Computed values

O impurity in the Σ7 (0001) twist GB of hcp Ru (substituting on the most open Ru site, one solute atom per 1.33 nm²) was studied in DFT (r2SCAN) (remark: this method missed its lab check; the solute relaxes over 1 Å off that site), where its segregation energy from an interstitial site in bulk Ru (negative if bound) equals -0.50 eV.